Q: What does RPBE//rev-vdW-DF2 give for Ru(10$\bar{1}$5) with adsorbed CH$_{3}$CH$_{2}$C(C)O (remark: the same calculation in rev-vdW-DF2 missed its lab check)?
A: The formation energy (against CH4(g), H2O(g) and H2(g)) is 4.00 eV.

Q: What does RPBE//rev-vdW-DF2 give for Mo(110) with adsorbed SiN (remark: the same calculation in rev-vdW-DF2 missed its lab check)?
A: The formation energy (against NH3(g), SiH4(g) and H2(g)) is -0.99 eV.

Task: estimate the optB88-vdW//rev-vdW-DF2 result for CH$_{2}$ on CH$_{3}$/Rh(111) at a precoverage of 7.9 CH$_{3}$/nm² (cell cross-section 1.01 nm^2) (remark: the same calculation in rev-vdW-DF2 missed its lab check on clean surfaces; the layer rearranges into a higher form than its reference, and a lower one may exist; the search may have missed a lower arrangement of the layer).
Answer: formation energy (against CH4(g) and H2(g)) 1.53 eV and change in adsorption energy from the clean surface (positive if weaker) 0.78 eV

Task: estimate the HISS result for a substitutional nitrogen impurity (N_O) in amorphous InGaZnO$_{4}$ prepared by melt quenching at 270 K/ps (parent site O, CN = 3: Ga 1.82 Å, In 2.14 Å, In 2.32 Å, Fermi level: CBM, references: ½N$_{2}$, ½O$_{2}$) (remark: a learned potential made the glass; not checked against measurements, and a related check on crystals missed; a single hole may be bound too weakly; one site in one model).
Answer: formation energy (charge 0) 4.64 eV